First-principles data

| Crystal | Symmetry | System | Functional | Result |
|---|---|---|---|---|
| zinc-blende beryllium sulfide | - | +0.5% uniaxial strain along [110] | DFT-LDA | V/N 14 A^3/atom |
| C15 LaRh2 | - | - | DFT (PBE) | density of states N(E) averaged over approximately E_F ± 0.2 eV 0.471 states/eV per atom |
| Ca2ZnP2 | I4/mmm | - | PBEsol+D3(BJ) | V/N 24 A^3/atom |
| NbTiMo2 | Fm-3m | - | PET-OMAD-S (machine-learned potential) | bulk modulus B_0 180 GPa |